Computed values

When a surface As atom (bonded to H and 3 Ga; 0.6 Å below the adsorbate-free surface's top heavy atom) beside the adsorbed product of the step N2H4 → NHNH2* + H* (N2H4 dissociates at a bond to H) on pristine GaAs (110) facet (at a coverage of 0.74/nm²) is calculated with r2SCAN+rVV10 (remark: the product may have lower forms), the d_As-H is 1.51 Å, the length of the shortest arsenic–gallium bond is 2.37 Å and the distance from As to its farthest bonded Ga neighbor is 2.43 Å. We ran G0W0@ωB97X-D3(BJ)//ωB97X-D3(BJ) on gaseous AuMe3 (name: trimethylgold) (remark: not checked against measurements) and found that its ionisation energy of occupied level 7, counted from the highest, degenerate levels grouped is 13.2 eV, its ionisation energy of occupied level 8, counted from the highest, degenerate levels grouped is 13.5 eV, its ionisation energy of occupied level 9, counted from the highest, degenerate levels grouped is 13.6 eV, its ionisation energy of occupied level 10, counted from the highest, degenerate levels grouped is 13.8 eV, its ionisation energy of occupied level 11, counted from the highest, degenerate levels grouped is 15.4 eV and its ionisation energy of occupied level 12, counted from the highest, degenerate levels grouped is 21.3 eV. We ran r2SCAN+rVV10 on a single Zr adatom at an A step (with a square microfacet) of Pt(111) (remark: the adatom is metastable, as it's lower once it enters or rearranges the surface; the slab's magnetism may be an artefact) and found that its ΔE(terrace → step foot) is -1.499 eV. When Cu$_{i}$ in α-alumina (total magnetization (μB): 2 for q = +3, 1 for q = +2) is calculated with DFT (r2SCAN) (remark: such values missed their lab check), the emission bandwidth at 0 K for electron capture by a center of charge +3 is 0.74 eV. We ran HSE06+D3(BJ)//r2SCAN+rVV10 on a supported cluster of 4 iron atoms on bare β-Si$_3$N$_4$(0001) (no chemical reaction with the support) (remark: the same calculation in r2SCAN+rVV10 missed its lab check; an atom lies within the surface; the surface is metastable, as it has a lower form) and found that its heaped or upright form energy, taken relative to the flat-lying form is 0.52 eV. When interstitial O in amorphous In-Zn oxide (In:Zn = 1:3) (mean over sites) is calculated with HISS + transition-state theory with r2SCAN prefactors (remark: a learned potential made the glass; not checked against measurements; it may sooner change its charge at most sites; a lower hop is often missed), the log10(rate/s⁻¹) of O-O bond migration to a new O pair, lowest barrier, q = 0, T = 100 °C is -10.9, the log10(rate/s⁻¹) of O-O bond migration to a new O pair, lowest barrier, q = 0, T = 250 °C is -4.0 and the log10(rate/s⁻¹) of O-O bond migration to a new O pair, lowest barrier, q = 0, T = 400 °C is -0.2. We ran r2SCAN+rVV10 on an isolated slab with 8 metal-atom layers built from bulk P21/c ZrO$_2$ in the ($\bar{1}$01) orientation (3 NH$_3$ adsorbed on each surface per 35 Å² cell) (remark: not checked against measurements) and found that its average bond length of surface OH bonded to 1 metal atom is 2.15 Å and its average Bader charge of surface OH bonded to 1 cation is -0.73 e. We ran r2SCAN+rVV10 on the band of the bend of OH bonded to two Hf (the lower in wavenumber of 2 such; 2 modes per cell) at the reacting site before the step O-H* + ZrCl4 → O-ZrCl3* + HCl on hydroxylated monoclinic HfO$_2$($\bar{1}$11) slab carrying 2.3 bridging and 2.3 terminal OH groups per square nanometer (cell area 1.3 nm²) (remark: not checked against measurements) and found that its IR intensity per cell with the field normal to the surface is 60 km/mol. When EtOH adsorbed on bare zinc-blende ZnS(110) (molecularly adsorbed at 0.82 per nm²) is calculated with ωB97M-V//r2SCAN+rVV10 (remark: the same calculation in r2SCAN+rVV10 missed its lab check), the electronic adsorption energy ΔE$_{ads}$, exothermic negative is -1.09 eV. When a Ga atom (bonded to 5 O at 1.88 to 1.95 Å) in amorphous oxide of In and Ga in the atomic ratio 2:1 (melt-quench model no. 7, without defects) is calculated with HSE06 on r2SCAN geometries (remark: such values missed their lab check; a learned potential made the glass), the ⁷¹Ga quadrupolar coupling constant C_Q is 21.2 MHz. When a shorted thin-film capacitor of wurtzite-structured AlN(0001) with Ti-terminated TiN(111) as top and bottom electrodes (8 cation planes thick, rock-salt TiN strained to fit the film, abrupt single-domain model, with 2/3 N added for each outermost cation at its top interface, polarized away from the top interface) is calculated with RPBE on r2SCAN+rVV10 geometries (remark: not checked against measurements; an electrode reconstructed), the internal electric field along the film normal (positive along the polarization) is -3.2 MV/cm. When Si-O bond breaking by H$_3$PO$_4$(aq) plus H$_3$O⁺(aq) in SiO$_2$ modeled as a Si(OSiH$_3$)(OH)$_2$-OSiH$_3$ cluster (reactants plus 3 explicit H2O, preformed etchant complex conc. 1 M, associative mechanism) is calculated with LC-ωPBE-D3(BJ)/SMD//B3LYP-D4 (remark: this method missed its lab check), the overall free-energy barrier ΔG‡ (25 °C, largest climb from the reactants or any earlier minimum) is 72.8 kJ mol⁻¹ and the decadic logarithm of the Eyring–Polanyi rate per bond in s⁻¹ at 25 °C with the pre-formed etchant complex at 1 mol dm⁻³ is 0.0. We ran LAK on r2SCAN geometries on an O atom (bonded to 1 In, 1 Ga and 1 Zn; to 1 In, 1 Ga and 2 Zn without the defect; 1.81 Å from the defect) at interstitial H (charge -1; as a hydroxyl; nearest metals Zn at 2.5 Å, Zn at 2.5 Å, Zn at 2.7 Å, Ga at 2.8 Å and In at 3.1 Å) in amorphous indium gallium zinc oxide with an atomic ratio of In:Ga:Zn = 1:1:2 (remark: such values missed their lab check; a learned potential made the glass; it may ionize in a larger cell; metals trap two of the electrons, and in HSE06 such forms are almost never as stable as charge +1; includes a lasting rearrangement of the glass) and found that its ¹⁷O quadrupole coupling constant (C_Q) is 3.64 MHz. We ran HSE06 on r2SCAN geometries on a Ga atom (bonded to 4 O at 1.82 to 1.88 Å) in amorphous oxide of Ga and Zn in the atomic ratio 2:1 (melt-quench model no. 5, without defects) (remark: such values missed their lab check; a learned potential made the glass) and found that its ⁷¹Ga quadrupolar coupling constant C_Q is -24.6 MHz. We ran rev-vdW-DF2//r2SCAN+rVV10 on the etch step (*Sb)2(*SbCl)GaCl → the surface without it + GaCl(g) (GaCl leaving; once the site has reacted with 1 Cl2) on clean GaSb(110) slab (1.58 nm² surface cell) (remark: not checked against measurements; it's only for a move to another site) and found that its reaction energy excluding product desorption is 0.59 eV. When the activated complex in the gas-phase protolytic reaction between Hf(NH$_2$)Cl$_3$ and NH$_3$ that yields Hf(NH$_2$)$_2$Cl$_2$ and HCl (singlet pathway) is calculated with ωB97X-D3(BJ), the absolute frequency of the imaginary mode is 132 cm⁻¹ and the overall charge on the first reactant's atoms by Hirshfeld (stockholder) partitioning is 0.02 e. When the addition CrO$_2$Cl$_2$(g) + NH$_3$(g) → Cr(NH$_2$O)(OH)Cl$_2$(g) is calculated with CCSD(T)//ωB97X-D3(BJ) (remark: not checked against measurements; part of the path wasn't followed, so the barrier may be higher; its basis overbinds saddles with such heavy atoms, so the barrier is probably too low), the enthalpy of the transition state at 298 K relative to the separated reactants for step 1 of 2 on the triplet pathway is 136.0 kJ mol⁻¹. When the F_O defect in a-In-Zn-O (In/Zn = 1/2) (at an O position whose bonds measured 1.96 and 2.03 Å to Zn and 2.06 and 2.46 Å to In before the defect was created) is calculated with HSE06 (relaxed in HSE06) (remark: a learned potential made the glass; not checked against measurements; one site in one model), the reaction energy for filling the oxygen vacancy with ½F$_2$ (charge state 0 → +1, Fermi level at the CBM, negative if favorable) is -4.20 eV and the reaction energy for filling the oxygen vacancy with ½F$_2$ (charge state +2 → +1, Fermi level at the CBM, negative if favorable) is -6.14 eV. We ran DFT (r2SCAN) on a Ga atom (bonded to 4 O; to 6 O without the defect; 2.98 Å from the defect) at interstitial H (charge -1; as H on metal; nearest metals In at 1.7 Å, In at 2.1 Å, In at 2.9 Å, Ga at 3.0 Å and In at 3.6 Å) in amorphous oxide of In and Ga in the atomic ratio 3:1 (remark: not checked against measurements; a learned potential made the glass; usually not the lowest form at this charge; includes a lasting rearrangement of the glass; without the cell's charged background, about 0.2 eV higher per unit of positive charge; with the core hole its sign may differ) and found that its Ga 1s BE shift (initial state only) vs. mean Ga BE of the defect-free film is 0.00 eV and its defect-induced initial-state shift in the Ga 1s binding energy of the same atom is 0.29 eV. We ran DFT (r2SCAN) on the 48 Ga atoms in amorphous oxide of In and Ga in the atomic ratio 1:2 (melt-quench model no. 4, without defects) (remark: such values missed their lab check; a learned potential made the glass) and found that its mean absolute ⁷¹Ga quadrupolar coupling constant C_Q over all sites is 16.8 MHz, its mean absolute ⁷¹Ga C_Q of the 26 GaO4 sites is 18.5 MHz, its mean absolute ⁷¹Ga C_Q of the 19 GaO5 sites is 15.6 MHz and its mean absolute ⁷¹Ga C_Q of the 3 GaO6 sites is 9.4 MHz. We ran DFT (PBEsol) on the band of the O-H stretch of OH bonded to Hf (the higher in wavenumber of 2 such; one mode per cell) at the reacting site before the step O-H* + O-Hf(OH)3* → (O)2Hf(OH)2* + H2O (earlier: HfCl4 binds at O-H and loses Cl as HCl, then H2O replaces the grafted group's Cl with OH, releasing HCl (three times)) on amorphous SiO$_2$ slab bearing 4.1 OH per square nanometer of surface (cell area 1.5 nm²) (remark: such values missed their lab check in r2SCAN+rVV10; one small patch, and a learned potential made the glass) and found that its harmonic vibrational frequency is 3842 cm⁻¹. We ran DFT (r2SCAN) on lithium interfacial diffusion at the coincidence-lattice interface of Rh(111) against Al-terminated Al$_2$O$_3$(0001) in its α phase (3:1 supercell match, relative rotation 30°, with the strain (-2.2% and -2.2%) applied to Al$_2$O$_3$) (remark: this method missed its lab check; an idealized interface; the cell's two interfaces act on each other across the thin layer) and found that its segregation energy referenced to the solute's lowest-energy site in bulk Rh (negative values favor segregation) is -0.86 eV. We ran hybrid DFT (HSE06) on Sr$_{Ga}$ in wurtzite gallium nitride (charge 0, spin 1/2, about Cs symmetry, nucleus: Sr with 5 N at 2.31 to 3.05 Å, part of the defect, 2.32 Å from the atom with the most spin) (remark: the isotropic part lacks core polarization) and found that its ⁸⁷Sr principal hyperfine coupling constant of smallest magnitude is 4.07 MHz, its intermediate-magnitude principal value of the ⁸⁷Sr hyperfine tensor is 4.14 MHz and its ⁸⁷Sr hyperfine principal component A$_{zz}$ (largest in magnitude) is -35.7 MHz. When a free-standing (101) film of 8 cation layers cut from non-polar orthorhombic (Pbcn) Hf0.5Zr0.5O2 (indexed on a 4.9 × 5.7 × 5.2 Å cell, Hf and Zr in alternate planes, with 2 H2O taken up on each face per 41 Å² cell) is calculated with r2SCAN on r2SCAN+rVV10 geometries (remark: not checked against measurements; it may have no barrier to the lower form; only metastable), the energy with respect to the bulk monoclinic (P21/c) phase and isolated H$_2$O at 0 K is 196.5 meV per cation.